Calculations on VCrCo6 (space group P-6m2) with PET-OMat-S (machine-learned potential) yield a volume per atom of 10.7 Å³/atom.

Calculations on CdHgOTe (space group No. 81) ((001) in-plane biaxial strain of -0.75%) with DFT (r2SCAN) yield a volume per atom of 24.5 Å³/atom.

Calculations on Sr<sub>6</sub>FeCoC<sub>8</sub> (space group No. 2) with DFT (r2SCAN) (remark: doubtful) yield a volume per atom of 18.2 Å³/atom.

Calculations on CrRu<sub>3</sub> (space group No. 221) with DFT (r2SCAN) yield a volume per atom of 13.1 Å³/atom.

Calculations on RePd<sub>5</sub> (space group No. 65) ((001) in-plane biaxial strain of +1.2%) with optPBE-vdW yield a volume per atom of 15.4 Å³/atom.

Calculations on RbTaF<sub>6</sub> (space group No. 166) with DFT (r2SCAN) yield a volume per atom of 17.4 Å³/atom.

With SevenNet-l3i5 (machine-learned potential), we obtain for Hg<sub>2</sub>MgO<sub>3</sub> (space group No. 36) a volume per atom of 16.2 Å³/atom.

With EAM (force field), we obtain for WCuNi<sub>6</sub> (space group No. 123) a volume per atom of 11.4 Å³/atom.

Calculations on CdHg7S5Se3 (space group P3m1) with SevenNet-0 (machine-learned potential) yield a volume per atom of 28.4 Å³/atom.

With DFT (r2SCAN), we obtain for Sr<sub>3</sub>Al<sub>3</sub>Si<sub>2</sub>SbO<sub>14</sub> (space group No. 150) a volume per atom of 12.8 Å³/atom.

With DFT (r2SCAN), we obtain for ZnCu2Ag (space group P4/mmm) a volume per atom of 13.5 Å³/atom.

With vdW-DF2, we obtain for Ga<sub>4</sub>AlBAs<sub>6</sub> (space group No. 156) ((11-20) in-plane biaxial strain of -1%) a volume per atom of 23.6 Å³/atom.